Simulation summary

[HSE06] monoclinic GaInO4Zn [No. 10], Mn substituting for Ga (Mn_Ga), Ga and Zn ordered in rows, charge +1, spin 3/2, about Cs symmetry, nucleus: Ga with 4 O at 1.88 to 1.90 Å, 3.15 Å from the atom with the most spin (remark: the isotropic part lacks core polarization): isotropic ⁶⁹Ga hyperfine coupling a = 13.0 MHz, axial ⁶⁹Ga hyperfine coupling b (A∥ = a + 2b) = 1.12 MHz
[transition-state theory on r2SCAN+rVV10] amorphous Si3N4 film surface with NH2 and NH site densities of 4.3 and 4.3 nm⁻², respectively, tricarbonyl(trimethylenemethane)ruthenium adsorbed on a full inhibitor layer of butylamine (bound by BuNH2 → C4H11N*; 1.7 per nm²), 1.16 nm² periodic slab, gas held at 10 Pa (remark: not checked against measurements; one patch of a glass that a learned potential made; the reference layer relaxed to a lower form; the slab has a lower form; with estimated vibrations): log10 of the equilibrium fractional coverage by the intact molecule, ignoring reactions (250 °C) = -7.0
[scalar-relativistic r2SCAN] isolated Ga⁰–In⁰ atom pair, energetically most favorable electronic state identified: energy of the next electron configuration found above the lowest (1.8 Å apart) = 0.99 eV, energy of the next electron configuration found above the lowest (2 Å apart) = 0.94 eV, energy of the next electron configuration found above the lowest (2.2 Å apart) = 0.76 eV, energy of the next electron configuration found above the lowest (2.4 Å apart) = 0.36 eV
[PBE0-D3(BJ)//ωB97X-D3(BJ)] gas-phase electron-impact dissociative ionization TaOCl + e⁻ → O⁺ + TaCl + 2e⁻ (remark: not checked against measurements; a ground state's spin is unsure; lacks the spin-orbit correction): thermochemical threshold energy at 0 K = 22.05 eV
[rev-vdW-DF2//r2SCAN+rVV10] hydroxylated (101) surface of α-cristobalite SiO2, 4.9 OH nm⁻², all single silanols, reaction O-Zr(C5H5)(NMe2)2* + H → O-Zr(C5H5)(NMe2)* + HNMe2 (ligand's removal by a hydrogen atom; following O-H* + ZrCp(NMe2)3 → O-Zr(C5H5)(NMe2)2* + HNMe2; the grafted Zr is bonded to one O of the surface), surface supercell of 1.63 nm² (remark: not checked against measurements; other bonds change too): reverse barrier (from the adsorbed products) = 1.36 eV, overall barrier (largest rise from any state to a later one, desorption included) = 1.10 eV
[HSE06] an O vacancy with added 2 H near the interface of amorphous SiO2 on amorphous InGaZnO4 (model 2), 0.5 Å into the amorphous InGaZnO4 from interface 1 (remark: one site in one model; includes a wider rearrangement of the stack; a lower structure may be missing; the passivant doesn't stay bonded at the defect; a nearby site is lower; a lower state of another sort isn't counted; an unsure charge correction; not checked against measurements): binding energy (positive if bound) relative to 2 separate atoms of interstitial H 5.0 Å into the amorphous SiO2 (Fermi level at the VBM of amorphous InGaZnO4) = 1.16 eV
[unimolecular rate theory on PBE0-D3(BJ)] gaseous cyclo[C(CH2CH3)(SiH3)CHCHCHCH], 10 Pa mixed with 100 Pa of N2 (remark: the same calculation in ωB97M-V missed its lab check on main-group rates; faster routes may be missing): log10 of an upper bound on the total one-step unimolecular decomposition rate in s⁻¹ (100 °C) = -17.8, log10 of an upper bound on the total one-step unimolecular decomposition rate in s⁻¹ (200 °C) = -9.9, log10 of an upper bound on the total one-step unimolecular decomposition rate in s⁻¹ (300 °C) = -4.7, log10 of an upper bound on the total one-step unimolecular decomposition rate in s⁻¹ (400 °C) = -1.0, temperature at which an upper bound on the total one-step unimolecular decomposition rate reaches 0.01 s⁻¹ = 370 °C
[r2SCAN ΔSCF on HSE06 geometries] amorphous Al2O3 on β-Ga2O3(-201), Al atom (bonded to 3 O at 1.75 to 1.77 Å and 1 F at 1.83 Å; bonded to the added F; 0.5 Å into the amorphous Al2O3 from the interface) at an O vacancy with added F (charge +1; 0.9 Å into the amorphous Al2O3 from the interface) in a stack (remark: atoms' shifts narrowly missed their lab check; one small model of the interface; the glass has partly ordered; the frozen core made Al's shifts 12% off in test molecules): core-level Al 2p binding-energy shift (relative to the mean line inside the amorphous Al2O3 without the defect) = 1.09 eV